DFT results

| Formula | Case | Functional | Remark | Result |
|---|---|---|---|---|
| amorphous W4N with one W atom replaced by B | averaged over sites | RPBE on r2SCAN geometries | not checked against measurements; a learned potential made the glass | substitution energy (against bulk B and bulk W) 0.70 eV |
| V_Si near the interface of HfO2-capped SiO2 on Si(110) | 0.6 Å into the Si from interface 4, the lower (110) face of Si against SiO2, at a site bonded to 1 O + 3 Si, Fermi level at the VBM of Si, against Si | HSE06 hybrid DFT | one site in one model; the defect moves or rebonds away from this site; includes a wider rearrangement of the stack; not checked against measurements | formation energy (charge 0) 2.62 eV |
| hydrogen interstitial (H_i) in amorphous In-Hf oxide with In:Hf = 5:1 | mean of the samples | HISS + transition-state theory with r2SCAN prefactors | a learned potential made the glass; the activation energy is too high, to judge by measurements on In-Ga-Zn oxides | log10 of the defect's diffusivity in cm²/s (charge +1, at 100 °C) -19.6; log10 of the defect's diffusivity in cm²/s (charge +1, at 200 °C) -15.7; log10 of the defect's diffusivity in cm²/s (charge +1, at 300 °C) -13.1; log10 of the defect's diffusivity in cm²/s (charge +1, at 400 °C) -11.2 |
| reaction Rh(EtCp)(cod)* → Rh(cyclo[CH2CH2CHCHCH2CHCHCH])(EtCp)* + H* on Rh(111) precovered with 1.3 (EtCp) per nm² | 1.57 nm² cell, cod: 1,5-cyclooctadiene | harmonic transition-state theory on r2SCAN+rVV10//rev-vdW-DF2 | the same calculation in rev-vdW-DF2 missed its lab check on clean surfaces' barriers; any barrier to entering the layer is left out; the slab's lower magnetic state isn't used; may be too fast, as any rise to the separated fragments isn't counted | log10 of the reaction probability per collision from the gas (300 °C, if the layer doesn't block it) 0.0 |
| Mn substituting for Cu at the Σ5 (310)[001] symmetric tilt grain boundary in θ-CuAl2 | 1.1 solute atoms per nm² | r2SCAN meta-GGA | may include another fault beside the boundary; the solute's site lies off the boundary plane | shortest Mn-Cu distance 2.35 Å; shortest Mn-Al distance 2.42 Å; Bader charge of the Mn solute -1.78 e; expansion normal to the boundary, relative to the clean one 0.03 Å |
| non-crystalline Ga-Zn oxide of metal composition Ga:Zn = 5:1 | Zn atom (bonded to 4 O; 3.59 Å from the defect) at an O vacancy (charge +2; the missing O was bonded to 3 Ga; nearest metals Ga at 1.5 Å, Ga at 2.0 Å, Ga at 2.8 Å, Ga at 3.0 Å and Ga at 3.4 Å) | HSE06 on r2SCAN geometries | such values missed their lab check; a learned potential made the glass; the sign means little, as η is near 1 | quadrupole coupling C_Q of ⁶⁷Zn 8.7 MHz |
| O_i point defect near the interface of a-ZrO2 on a-Al2O3 | located 4.4 Å inside the amorphous ZrO2 layer from interface 2, coordinated by 2 O + 1 Zr at charge +2 and by 3 Zr at charge -2 | HSE06 hybrid DFT | one site in one model | net spin moment (charge state -1) 1 μB; length of the O atom's shortest bond, to Zr (charge state -1) 2.132 Å; intrinsic atomic orbital (IAO) charge of the O atom (charge state -1) -0.54 e; largest Hirshfeld spin of one atom, on O (charge state -1) 0.66 μB |
| α-aluminum oxide | Ga–vacancy complex (Ga_Al–V_Al), charge -1, spin 1, about C1 symmetry, nucleus: O with 4 Al at 1.86 to 2.01 Å, 2.5 Å from the atom with the most spin | r2SCAN on HSE06 geometries | - | net spin on the atom (in its Voronoi cell) 0.119 electrons |